Formula	Symmetry	Method	Result
Ca2Pt3Ga	R-3m, no. 166	r²SCAN	(ρλ)_max (worst transport axis) 18.2 ×10⁻¹⁶ Ω m²
BaEuAg2Te2F2	P4mm, no. 99	r²SCAN	atomic volume 24 Å³/atom
Sr2RhSnO6	P21/c	r²SCAN	energy offset ΔE to the next same-spin valence band 0.00 eV
NpSe2I2	C2/m	r2SCAN+rVV10	smallest selenium–selenium separation d_min 2.32 angstrom; nearest-neighbour Np–Se distance 2.91 angstrom; nearest-neighbour Np–I distance 3.10 angstrom
Na5AuP2	P63/mmc, no. 194	r2SCAN shifted to the HSE06 gap	n_o(589 nm) 2.64; index of refraction along c at a wavelength of 589 nm 4.29
CePaN2	R-3m, no. 166	r²SCAN	interband ε_2 at 0.5 eV 63; interband ε_2 at 0.75 eV 29; interband ε_2 at 1 eV 22; interband ε_2 at 1.25 eV 17; interband ε_2 at 1.5 eV 12; interband ε_2 at 2 eV 6.4
MgAu7	I4/mmm, no. 139	r²SCAN	Bader partial charge averaged over Mg sites 1.66 e; Bader partial charge averaged over Au sites -0.24 e
Ag2Pd3Se6	C2/m, no. 12	HSE06	computed energy gap 0.0 eV
Ti3PS3	I4132, no. 214	r²SCAN	compression modulus 89 GPa
FeSbF4	C2/m	r2SCAN+U	nearest-neighbour Fe–F distance 1.90 angstrom; nearest-neighbour Sb–F distance 2.04 angstrom
Li8AuCd3	Cm, no. 8	r²SCAN	Bader partial charge averaged over Li sites 0.85 e; Bader partial charge averaged over Au sites -2.15 e; Bader partial charge averaged over Cd sites -1.54 e
Sc6PdIn2	P-62m	r²SCAN	compression modulus 73 GPa